First-principles data

According to r2SCAN+rVV10, tetragonal GdSbO₂Br₂ [P4mm, No. 99] has an electron effective mass m* of 0.31 m₀.
At the r2SCAN+U level, rhombohedral Mn₂ScInO₆ [R3, No. 146] shows an electron effective mass m* of 1.80 m₀.
At the r2SCAN+U level, hexagonal KMn(CO₃)F [P6̄c2, No. 188] shows an electron effective mass m* of 0.59 m₀.
At the r2SCAN+U level, triclinic BaLa₄Co₅O₁₅ [P1̄, No. 2] shows an electron effective mass m* of 2.50 m₀.
According to r2SCAN+rVV10, C5H8N2O3 [P21] has an electron effective mass m* of 4.30 m₀.
According to r2SCAN+U, RbMnHP3O10 [C2/c] has an electron effective mass m* of 0.89 m₀.
At the r2SCAN meta-GGA level, monoclinic MgAl₆O₁₀ [Cm, No. 8] shows an electron effective mass m* of 0.62 m₀.
At the r2SCAN+rVV10 level, triclinic C₁₄H₁₃NO₆ [P1̄, No. 2] shows an electron effective mass m* of 40.00 m₀.
At the r2SCAN meta-GGA level, orthorhombic SrPdO₃ [Cmcm, No. 63] shows an electron effective mass m* of 1.60 m₀.
According to r2SCAN+rVV10, Li4Y3UTe8 [R-3m] has an electron effective mass m* of 0.43 m₀.
According to r2SCAN+rVV10, tetragonal Cs₂CuCdCl₆ [I4/mmm, No. 139] has an electron effective mass m* of 3.80 m₀.
At the r2SCAN+rVV10 level, rhombohedral Li₂TlAsBr₆ [R3̄, No. 148] shows an electron effective mass m* of 0.83 m₀.
At the r2SCAN meta-GGA level, triclinic Ti₂O(PO₄)₂ [P1̄, No. 2] shows an electron effective mass m* of 20.00 m₀.
At the r2SCAN meta-GGA level, trigonal CaIr₂As₂ [P3₂21, No. 154] shows an electron effective mass m* of 0.76 m₀.
According to r2SCAN+rVV10, MgCO3·3H2O [P21/c] has an electron effective mass m* of 0.60 m₀.
At the r2SCAN+U level, orthorhombic NiFeF₄ [Pnc2, No. 30] shows an electron effective mass m* of 9.50 m₀.
At the r2SCAN meta-GGA level, tetragonal Bi₂MgO₄ [P4₂/mbc, No. 135] shows an electron effective mass m* of 1.30 m₀.
At the r2SCAN+rVV10 level, trigonal Y₃SeBr₇ [P3m1, No. 156] shows an electron effective mass m* of 1.40 m₀.
At the r2SCAN+rVV10 level, hexagonal FrCeS₂ [P6₃/mmc, No. 194] shows an electron effective mass m* of 0.76 m₀.
According to r2SCAN+rVV10, rhombohedral HoInSe₂ [R3̄m, No. 166] has an electron effective mass m* of 0.72 m₀.
At the r2SCAN meta-GGA level, MgBeB14 [Imma] shows an electron effective mass m* of 0.52 m₀.
At the r2SCAN+rVV10 level, orthorhombic Ca₂MgBi₂ [Cmc2₁, No. 36] shows an electron effective mass m* of 0.30 m₀.
According to r2SCAN+rVV10, monoclinic Cs₃Pm₂ErTe₆ [C2/m, No. 12] has an electron effective mass m* of 0.47 m₀.
At the r2SCAN+rVV10 level, C8H12N2O5 [P-1] shows an electron effective mass m* of 29.00 m₀.